Compound & Space group & Method & Volume [Å³ per atom] \\
\hline
MnRhIrGa & F-43m & r2SCAN & 13.8 \\
Y₄Pd₃Al & Pmm2 & r2SCAN & 23.0 \\
SrYNiO₄ & I4mm & r2SCAN+U & 12.1 \\
Cr₃Ni₁₂Zn & P4/mmm & r2SCAN & 11.0 \\
TlV₄O₈ & Cm & r2SCAN+U & 11.4 \\
LaY₃Rh₄ & R-3m & r2SCAN & 20.7 \\
Cs₂U₂Te₅ & Cmce & r2SCAN+rVV10 & 37.3 \\
C15 TiBe₂ & - & r2SCAN & 11.1 \\